Computed values

formula	symmetry	case	theory	remark	result
tetragonal (P42/nmc) HfO2 with In on 12.5% of the cation sites and compensating vacancies on 3.12% of the O sites	-	stress-free, one quasi-random Hf28In4O62 cell	r²SCAN+rVV10	not checked against measurements; the tetragonal cell is distorted, and is tetragonal only on average	shortest edge of the pseudocubic cell 5.074 Å; middle edge of the pseudocubic cell 5.081 Å; longest edge of the pseudocubic cell 5.127 Å
diamond cubic silicon	-	interstitial hydrogen atom, charge +1, D3d symmetry, atom: the defect's H, with 2 Si as neighbours	r2SCAN	-	on-site force constant (stiffest axis, with all other atoms held) 16.4 eV/Å²; on-site force constant (middle axis, with all other atoms held) 0.34 eV/Å²; on-site force constant (softest axis, with all other atoms held) 0.33 eV/Å²; harmonic zero-point energy with H less that with D 48 meV
monoclinic hafnium oxide	P2_1/c	titanium incorporated on the hafnium sublattice adjacent to an oxygen vacancy, charge -1, spin 1/2, on the O site with 3 Hf at a mean 2.08 Å, about C1 symmetry, nucleus: Hf with 6 O at 2.03 to 2.28 Å, 3.79 Å from the atom with the most spin	r²SCAN on HSE06 geometries	-	net spin on the atom (in its Voronoi cell) -0.100 electrons
cyclo[C(CH3)CH2CH2CHCHCH]* on Mo(110)	-	-	rev-vdW-DF2	this method missed its lab check	adsorption energy (negative if bound) -2.61 eV; formation energy (against CH4(g) and H2(g)) 4.38 eV
bare MgO(100)	-	ligand transfer O* + NbF5 → O-NbF4* + F*, which hands F to a top Mg atom (originally bonded to 5 O), 1.41 nm² cell	RPBE//r²SCAN+rVV10	not checked against measurements	adsorption energy before reaction (negative if bound) -1.54 eV; reaction energy (from the separated reactants to the product) 0.57 eV
gas-phase dissociative electron attachment e⁻ + ReO2Me → Re(O)Me + O⁻	-	-	B2GP-PLYP-D3(BJ)//ωB97X-D3(BJ)	not checked against measurements	thermochemical threshold energy at 0 K 5.68 eV
Zn0.67Mg0.33O (wurtzite), In content 8.33% of cation sites, compensating cation vacancies 4.17% of cation sites	-	stress-free, one quasi-random Zn26Mg16In4O48 cell	HSE06	not checked against measurements	electromechanical coupling kt² 32.9 %
rutile TiO2 with 2 Al_Ti and 1 V_O per 8-f.u. cell	-	lowest arrangement found, (110) film at +1% biaxial strain, space group Cm	r²SCAN+rVV10	not checked against measurements	effective coordination number of Ti 5.4; largest displacement of Ti from its ideal site 0.43 Å; largest displacement of O from its ideal site 0.29 Å
reaction N2H4* → 2 NH2* on Ru(0001) precovered with 1.9 (EtCp) per nm²	-	1.59 nm² cell	RPBE//rev-vdW-DF2	the clean surface's cell may differ in width	energy of the transition state less that on the clean surface, both relative to the gas 0.93 eV
monoclinic gallium oxide	-	vacancy on O's site, threefold (two tetrahedral Ga neighbors) O site, charge +2, no free-carrier scattering, averaged over directions	PBEsol (partly with r²SCAN force constants) + T-matrix and Boltzmann transport	the same calculation in r2SCAN missed its lab check on dopants that give free carriers; the defect's scattering is probably a little low; a lower structure may have been missed; this charge state may not be the stable one	lattice thermal conductivity at 300 K (1e17 defects/cm³) 17.0 W/(m K); lattice thermal conductivity at 300 K (1e18 defects/cm³) 16.9 W/(m K); lattice thermal conductivity at 300 K (1e19 defects/cm³) 16.2 W/(m K); lattice thermal conductivity at 300 K (1e20 defects/cm³) 12.5 W/(m K); lattice thermal conductivity at 300 K (1e21 defects/cm³) 6.53 W/(m K)
amorphous In-Zn oxide (In:Zn = 1:1)	-	O atom (bonded to 3 In and 1 Zn; 3.19 Å from the defect) at an O vacancy (charge +2; the missing O was bonded to 3 In and 1 Zn; nearest metals Zn at 2.1 Å, In at 2.4 Å, In at 2.6 Å, In at 2.7 Å and Zn at 2.8 Å)	r2SCAN	such values missed their lab check; a learned potential made the glass	quadrupole coupling C_Q of ¹⁷O -2.64 MHz; field-gradient asymmetry η 0.38
CHNH* on Si-terminated Mo3Si(110)	-	-	r²SCAN+rVV10//rev-vdW-DF2	the same calculation in rev-vdW-DF2 missed its lab check	formation energy (against CH4(g), NH3(g) and H2(g)) 1.49 eV
amorphous InGaZnO4 of low density (5.24 g/cm³)	-	Ga atom (neighbours O at 1.83, 1.84 and 1.89 Å; nearest metal Zn at 2.99 Å; 1.81 Å from the defect) with the most spin in its sphere at an O vacancy (charge +1; the missing O was bonded to 1 In, 2 Ga and 1 Zn; nearest metals Ga at 1.8 Å, Ga at 1.9 Å, In at 2.7 Å, Zn at 2.9 Å and Zn at 3.7 Å)	r2SCAN	a learned potential made the glass; this form is never the stable one in HSE06	net s spin on the atom (in its PAW sphere) 0.094 electrons; net p spin on the atom (in its PAW sphere) 0.105 electrons; net d spin on the atom (in its PAW sphere) 0.004 electrons
Si at the coincidence interface of Mo(110) with β-Si3N4(0001)	-	one solute atom per 1.05 nm², matched at 15:2 surface cells, rotated by 19.5°, Si3N4 strained by 3.6% and 1.5%	r2SCAN	not checked against measurements; an idealized interface, with no sites tried inside the Si3N4	segregation energy from a substitutional site in bulk Mo (negative if bound) (most stable site) -0.67 eV
anatase-phase TiO2 with 1 Ti replaced by Al and 1 O replaced by F in a cell of 8 formula units	-	lowest arrangement found, stress-free, space group Cm	PBEsol	not checked against measurements	lowest zone-center optical phonon (24-atom cell, no LO-TO splitting) 69 cm-1; highest zone-center optical phonon (24-atom cell, no LO-TO splitting) 834 cm-1
bare (110) face of NiAl	-	reaction H2 → H* + H*, 0.92 nm² cell, gas at 10 Pa	transition-state theory on optB88-vdW//r²SCAN+rVV10	r2SCAN+rVV10 missed its lab check on barriers	Arrhenius activation energy of the reaction from the adsorbed state (250 °C) 0.09 eV; log10 of the rate constant of the reaction from the adsorbed state in s⁻¹ (250 °C) 12.1; log10 of the reverse rate constant in s⁻¹ (250 °C) 6.3; log10 of the reaction probability per collision (250 °C) -4.7
InP(110) (clean surface)	-	reaction Be (adatom) + In (top layer) → Be (top layer) + In (adatom) (incorporation of an adatom), 1.47 nm² cell	r²SCAN+rVV10	-	change in the cell's outward dipole (with Be in the top layer, and the In atom that it displaced as an adatom nearby, from the slab with Be as an adatom) 0.12 e Å
ligand redistribution SiH(CH3)3(g) + BH3(g) → SiH2(CH3)2(g) + BH2CH3(g)	-	-	transition-state theory with Eckart tunneling on ωB97M-V//ωB97X-D3(BJ)	not checked against measurements	log10 of the rate constant in cm³ molecule⁻¹ s⁻¹ (100 °C, high-pressure limit) -20.5; log10 of the rate constant in cm³ molecule⁻¹ s⁻¹ (200 °C, high-pressure limit) -19.1; log10 of the rate constant in cm³ molecule⁻¹ s⁻¹ (300 °C, high-pressure limit) -18.1; log10 of the rate constant in cm³ molecule⁻¹ s⁻¹ (400 °C, high-pressure limit) -17.4
bare Cu(111)	-	reaction Ru(EtCp)2 → C14H17Ru* + H* (by C-H scission; Ru(EtCp)2 = bis(ethylcyclopentadienyl)ruthenium) at a full inhibitor layer of ethanethiol (bound by EtSH → C2H5S* + ½ H2; 6.1 per nm²), less one molecule per cell,, 1.48 nm² cell	r²SCAN+rVV10	-	Bader charge of the reacting C atom at the transition state -0.18 e; Bader charge of the reacting H atom at the transition state -0.15 e
reaction Ir(EtCp)(cod)(g) + 81/4 O2(g) → Ir(s) + 15 CO2(g) + 21/2 H2O(g)	-	cod: 1,5-cyclooctadiene	ωB97M(2) with measured sublimation enthalpies	the same calculation in ωB97M-V missed its lab check	reaction enthalpy at 298 K -86.63 eV
alpha-quartz silica	-	carbon incorporated on the oxygen sublattice adjacent to phosphorus incorporated on the silicon sublattice, charge +1, spin 1, about C1 symmetry, nucleus: O with 1 P at 1.53 Å and 1 Si at 1.66 Å, 2.64 Å from the atom with the most spin	r²SCAN on HSE06 geometries	in a test radical the isotropic part was over 25% off the all-electron value	isotropic ¹⁷O hyperfine coupling a -9.16 MHz; axial ¹⁷O hyperfine coupling b (A∥ = a + 2b) -2.87 MHz
pristine (001) facet of C54-type TiSi2	-	surface Ti atom (bonded to 2 H and 8 Si, and to Si of the adsorbate; 0.1 Å above the adsorbate-free surface's top heavy atom) beside reacted trisilylamine (split into H8NSi3 (on Si and Ti) and H (on Si and Ti)), coverage 0.64 per nm²	PBEsol ΔSCF on r²SCAN+rVV10 geometries	its lab check passed, but had no case like this; the thin slab distorts; the surface is metastable, as it has a lower form; other products may be lower	core-level Ti 2p3/2 binding-energy shift (relative to the substrate's own line) 0.60 eV
interstitial H in amorphous Ga-Zn oxide (Ga:Zn = 1:5)	-	150-atom sample no. 1	r2SCAN	a learned potential made the glass; not checked against measurements	mean energy over all O sites, relative to the most stable form found (charge +1) 0.84 eV; standard deviation of the energy over all O sites (charge +1) 0.38 eV
amorphous indium gallium zinc oxide with an atomic ratio of In:Ga:Zn = 1:3:2	-	O atom (bonded to 2 Ga and 1 Zn; 3.14 Å from the defect) at an O vacancy holding two H (charge 0; as two H on metals; the missing O was bonded to 2 In and 1 Ga; nearest metals In at 1.8 Å, Ga at 1.8 Å, In at 2.3 Å, Ga at 3.1 Å and Ga at 3.2 Å)	r2SCAN	such values missed their lab check; a learned potential made the glass	quadrupole coupling C_Q of ¹⁷O 4.79 MHz; field-gradient asymmetry η 0.41